amorphous oxide of In and Zn in the atomic ratio 1:1, O atom (bonded to 3 In; to 3 In and 1 Zn without the defect; 2.42 Å from the defect) at interstitial H (charge +1; as a hydroxyl; nearest metals In at 2.5 Å, In at 2.6 Å, In at 2.9 Å, In at 3.2 Å and Zn at 3.2 Å); r2SCAN (remark: not checked against measurements; a learned potential made the glass; includes a lasting rearrangement of the glass; without the cell's charged background, about 0.2 eV higher per unit of positive charge; with the core hole its sign may differ); O 1s binding energy shift without final-state effects, relative to the O average in the defect-free film: -0.15 eV; change in the atom's initial-state O 1s binding energy on introducing the defect: -0.27 eV
methylated amorphous SiO2 (a model of SiOCH), with 2.8 Si-CH3 and 1.4 OH per nm², carrying the product of O-H* + MoOF4 → O-MoOF3* + HF, reaction MoOF3* + H2 → MoHF3(OH)*, 1.45 nm² cell, gas at 10 Pa; transition-state theory on ωB97M-V//r²SCAN+rVV10 (remark: not checked against measurements; one patch of a glass that a learned potential made; the adsorbed and transition states count from slightly different forms of the surface; the product can fall back, so it assumes a further step that takes 1 s; the reference surface relaxed to a lower form; the slab may have a lower form; with estimated vibrations); log10 of the net rate per site in s⁻¹ at 150 °C, for this reaction in the absence of competing ones: -24.8; log10 of the net rate per site in s⁻¹ at 250 °C, for this reaction in the absence of competing ones: -21.9; log10 of the net rate per site in s⁻¹ at 350 °C, for this reaction in the absence of competing ones: -20.2; log10 of the net rate per site in s⁻¹ at 450 °C, for this reaction in the absence of competing ones: -19.1
(001)Si/SiO2 structure at 1.5% equibiaxial compressive strain, Si dangling bond (backed by three Si, a centre of the Pb family) (charge 0; spin moment 1 μB; 0.9 Å into the Si from the interface; nearest its centre are Si at 0.0 Å, Si at 2.3 Å and Si at 2.3 Å) in a stack; PBEsol on HSE06 geometries (remark: atoms' shifts narrowly missed their lab check; one small model of the interface); initial-state shift in the 2p binding energy of one silicon atom caused by the defect centered 0.0 Å away: 0.09 eV; average initial-state Si 2p BE shift due to the defect for the 2 atoms in the lower-valued of 2 groups 2.3 Å from its center: -0.01 eV; defect-induced Si 2p XPS binding energy shift in the initial-state approximation for the one atom of the higher-valued of 2 types located 2.3 Å from the center of the defect: 0.05 eV; initial-state shift in the 1s binding energy of one oxygen atom caused by the defect centered 3.1 Å away: -0.01 eV; initial-state shift in the 1s binding energy of one oxygen atom caused by the defect centered 3.5 Å away: 0.01 eV; initial-state shift in the 1s binding energy of one oxygen atom caused by the defect centered 3.6 Å away: 0.02 eV
cleavage of the Si–C bond in Si(OH)3-CH3, a molecular model of low-k organosilicate glass, by the OH⁻ ion in water, 3 extra explicit H2O, [etchant] = 1 M, associative pathway; ωB97M-V/C-PCM//B3LYP-D4 (remark: this method missed its lab check); largest free energy barrier at 25 °C measured from the reactants or any preceding minimum: 117.6 kJ mol⁻¹; common logarithm of the transition-state theory (TST) rate per bond per second in 1 molar etchant at 25 °C: -7.8
HfCl(NH2)2⁻ + Cl dissociation channel of electron attachment to an isolated HfCl2(NH2)2 molecule; PBE0-D3(BJ)//ωB97X-D3(BJ) (remark: not checked against measurements); E_th (thermochemical, 0 K): 4.84 eV
clean C54-TiSi2(001), reaction HfCl4 → HfCl3* + Cl* at a full inhibitor layer of 3-hexyne (bound by hexyne → C6H9* + H*; 2.6 per nm²), A = 1.57 nm² per cell; optB88-vdW//r²SCAN+rVV10 (remark: not checked against measurements; other bonds change too; the slab has a lower form); ΔE_rxn (separated reactants → adsorbed products): 0.66 eV
gaseous Al(NCO)3⁻, doublet, anion of: tris(isocyanato)aluminium; ωB97X-D3(BJ); Hirshfeld charge q(Al): 0.38 e; Hirshfeld charge on each isocyanato ligand: -0.46 e; Hirshfeld spin population on the Al atom: 0.76; Hirshfeld spin population on each isocyanato ligand: 0.08
perovskite SrTiO3 with 1 Ba for Sr in 4 formula units, (111) film clamped to the lattice of SrRuO3, space group Pm, pseudocubic axes a ≤ b ≤ c, single domain at 0 K and fixed strain; LDA (remark: the same calculation in r2SCAN+rVV10 missed its lab check; functionals disagree on how polar it is; for one orientation of the dopants; seems to include a switch that may be irreversible; the cell is polar, so this may be a frozen ferroelectric's response; its symmetry isn't settled; r2SCAN+rVV10 missed a lab check of how strain shifts anatase's soft mode; omits the quantum motion that keeps real SrTiO3 non-polar); induced polarization along the film normal at E = 1 MV/cm (softer bias polarity): 35.88 μC cm⁻²; energy-storage density W at 1 MV/cm normal to the film in the softer sense: 5.67 J/cm³
nickel monoaluminide in Pm-3m, No. 221, free-standing (100) nanofilm (thickness 0.72 nm), 5 atomic layers thick, Al-terminated top and bottom, top side covered with 6.1 ordered F adatoms per nm²; PBEsol on rescaled r²SCAN geometries (remark: this method missed its lab check on elements' work functions); WF (avg. of top and bottom faces): 4.89 eV
reduced-density amorphous InGaZnO4 (ρ = 5.24 g cm⁻³), O atom (bonded to 1 In, 2 Ga and 1 Zn; 3.54 Å from the defect) at interstitial H (charge -1; as H on metal; nearest metals Ga at 1.6 Å, In at 2.7 Å, Ga at 2.7 Å, Ga at 2.9 Å and Zn at 2.9 Å); LAK on r²SCAN geometries (remark: such values missed their lab check; a learned potential made the glass; usually not the lowest form at this charge); ¹⁷O NMR quadrupolar coupling parameter C_Q: -2.54 MHz
C2 on Si-terminated TaSi2(10-12); rev-vdW-DF2 (remark: this method missed its lab check); E_form using CH4 gas and H2 gas as references: 3.28 eV
CH2NH2 adsorbed at the Ru/Si-terminated (110) face of CsCl-type RuSi; RPBE//rev-vdW-DF2 (remark: the same calculation in rev-vdW-DF2 missed its lab check); formation energy (gas-phase references: CH4, NH3, H2): 1.52 eV
rutile TiO2 codoped with 1 Zn_Ti and 2 F_O per 8 f.u., lowest-energy config. found, stress = 0, SG C2/m; PBEsol (remark: not checked against measurements); lowest optical phonon frequency at q = 0 (24-atom cell, no non-analytic correction): 45 1/cm; highest zone-centre optical phonon frequency in the 24-atom cell without LO-TO splitting: 791 1/cm
amorphous phase of In-Ga-Zn-O with 1:1:2 cation stoichiometry, O atom (bonded to 2 In and 2 Zn; 3.41 Å from the defect) at an O vacancy (charge 0; the missing O was bonded to 2 In and 2 Zn; nearest metals Zn at 1.7 Å, In at 2.0 Å, In at 2.1 Å, Zn at 2.4 Å and In at 3.2 Å); r2SCAN (remark: not checked against measurements; a learned potential made the glass; with the core hole its sign may differ); O 1s binding energy shift without final-state effects, relative to the O average in the defect-free film: 0.05 eV; change in the atom's initial-state O 1s binding energy on introducing the defect: -0.29 eV
the third transition state in the aqueous oxidation of the Ga-P bond of Ga(OH)2(H2O)-PH2 (a cluster model of GaP) by HO2⁻, 3 further explicit waters, etchant at 1 mol/L, multistep oxidation; at this point: Ga-O forms, Ga-P breaks and 2 H transfers; B3LYP-D4/C-PCM; internuclear distance of the scissile Ga–P bond to the leaving group: 2.588 angstrom; imag. freq. (abs. value): 523 1/cm; bond-forming Ga–O distance: 1.986 angstrom; attack angle relative to the bond to the leaving group: 85 deg
electron-induced dipolar dissociation (DD) of an isolated SbI molecule into Sb⁺ and I⁻; B2GP-PLYP-D3(BJ)//ωB97X-D3(BJ) (remark: not checked against measurements; an atom's spin-orbit lowering may be too small); E_th (thermochemical, 0 K): 7.79 eV
amorphous phase of In-Ga-Zn-O with 1:2:1 cation stoichiometry, O atom (bonded to 1 In, 1 Ga and 1 Zn; to 2 In, 1 Ga and 1 Zn without the defect; 3.72 Å from the defect) at an O vacancy holding one H (charge +1; as H on metal; the missing O was bonded to 1 In and 2 Ga; nearest metals Ga at 1.9 Å, In at 2.0 Å, Ga at 2.9 Å, In at 3.1 Å and Zn at 3.3 Å); HSE06 on r²SCAN geometries (remark: such values missed their lab check; a learned potential made the glass; includes a lasting rearrangement of the glass; the sign means little, as η is near 1); ¹⁷O NMR quadrupolar coupling parameter C_Q: 2.63 MHz
wurtzite Al0.67Sc0.33N with Mg on 6.25% of the cation sites and compensating vacancies on 2.08% of the N sites, relaxed lattice parameters and positions (zero stress), one Al29Sc16Mg3N47 SQS, no configurational averaging; PBEsol; ε_11^S (static, ⊥ c): 10.21; c-axis static dielectric constant, strain-clamped: 14.56
AlCl/Ir(111), in-plane cell area 1.03 nm²; rev-vdW-DF2 (remark: not checked against measurements); ΔE_ads per adsorbate (mean, 1.0 nm^-2, negative = exothermic): -3.56 eV; ΔE_ads per adsorbate (mean, 7.8 nm^-2, negative = exothermic): -3.71 eV; ΔE_ads per adsorbate (mean, 8.7 nm^-2, negative = exothermic): -3.53 eV; ΔE_ads per adsorbate (mean, 9.7 nm^-2, negative = exothermic): -3.42 eV; ΔE_ads per adsorbate (mean, 10.7 nm^-2, negative = exothermic): -3.24 eV
bare wurtzite ZnO(10-10), reaction Zn* + CH3OH(g) → Zn(OCH3)* + H* (on O) at a top Zn atom (originally bonded to 3 O), 1.34 nm² cell; RPBE//r²SCAN+rVV10 (remark: not checked against measurements; a state may be metastable); reaction energy of the ligand's uptake: -0.67 eV
the aqueous equilibrium [Au(H2O)4]³⁺ + C3H2O4²⁻ ⇌ [Au(C3H3O4)(OH)(H2O)2]⁺ + H2O, ligand, in any protonation state: malonate; ωB97M-V/SMD//B3LYP-D4 with no outer waters (remark: this method missed its lab check; the method's mean absolute error on like measurements is 8.1 log units); log10 of the complex formation constant at 25 °C: 43.2; standard Gibbs free energy of reaction at 25 °C: -246.6 kJ mol⁻¹
Ia-3 In2O3 containing 1.9×10²¹ La atoms/cm³ in place of 6.25% of the In atoms, neutral dopant in a periodic supercell, site coordinated by 6 O, undoped r2SCAN lattice parameters, site symmetry 2, without SOC; HSE06 on r²SCAN geometries (remark: not checked against measurements; another form is close in energy, and other methods may prefer it); VBM shift upon doping, with host-core alignment: -0.054 eV; remaining spectral weight at the top of the valence band: 94 %; proportion of the VBM wavefunction residing on La: 1.2 %; ΔE_C on doping (host-core aligned): 0.234 eV; unfolded spectral weight of the conduction band minimum: 90 %; La share of the CB edge: 0.7 %
heavily doped InAs (F-43m) with 1.56% substitution of In by Sn ([Sn] = 2.8×10²⁰ cm⁻³), ordered doping with neutral centers, lattice parameters constrained to undoped r2SCAN+rVV10 values, excluding spin-orbit coupling; TASK on r²SCAN geometries (remark: the same calculation in HSE06 missed its lab check; the Fermi level is uncertain; the sampled k-points may miss some valleys); Fermi level with the valence band maximum set to zero: 1.735 eV; increase in the optical gap ΔE_g,opt: 1.179 eV
amorphous Si3N4 with 4.3 NH2 and 4.3 NH per nm², reaction N-H* + Hf(OiPr)4 → N-Hf(OiPr)3* + iPrOH (Hf(OiPr)4 = tetraisopropoxohafnium) at a full inhibitor layer of acetylacetone (enol) (bound by Hacac + NH2* → C5H7O2* + NH3; 3.4 per nm²), 1.16 nm² cell, gas at 10 Pa; transition-state theory on ωB97M-V//r²SCAN+rVV10 (remark: not checked against measurements; crowded by its periodic images; from a constrained structure, not a true saddle; its edge-sharing tetrahedra may be unusually reactive; one patch of a glass that a learned potential made; the final products' energy is unknown; the slab has a lower form; with estimated vibrations); log10 of the net rate per site in s⁻¹ at 150 °C, for this reaction in the absence of competing ones: -52.1; log10 of the net rate per site in s⁻¹ at 250 °C, for this reaction in the absence of competing ones: -43.3; log10 of the net rate per site in s⁻¹ at 350 °C, for this reaction in the absence of competing ones: -37.3